## Pb2Zn2S3Te (space group #38)
HSE06 results
mean atomic volume: 28.0 A^3/atom

## LiTaPt2 (space group #123)
HSE06 results
remark: doubtful
⟨vF⟩: 8.667 10⁵ m/s

## Cr2B (space group I4/mcm), at 1.5 GPa
r²SCAN results
a-axis lattice constant: 5.101 Å
lattice parameter c: 4.238 Å
crystal density: 6.916 g cm⁻³
nearest-neighbor distance averaged over all atoms: 2.158 Å
shortest B–neighbor distance in the first coordination shell: 2.119 Å
longest B–X distance (X = first-shell neighbor): 2.178 Å
expt.: Cr2B (CuAl2 type, I4/mcm) at ambient pressure: a = 5.18, c = 4.316 Å, density 6.53 g/cm³ (theoretical (X-ray) density)

## MnPt6In (space group #123)
PBEsol+SOC results
total magnetic moment per atom: 0.50 Bohr magnetons per atom

## Sc5PdIn4 (space group P4/mmm)
HSE06 results
calculated electronic band gap: 0.00 eV

## Cd4HfSiO8 (space group #10)
HSE06 results
mean distance between the hafnium site and the 6 closest atoms: 2.073 Å

## Al3Cu4 (space group #139), -0.5% uniaxial strain along [001]
r²SCAN results
average lateral strain: 0.208 %

## TiRuPt2Si5 (space group P3m1)
GGA-PBEsol results
near-Fermi-level density of states (DOS, window half-width ≈ 0.2 eV): 0.360 states/eV per atom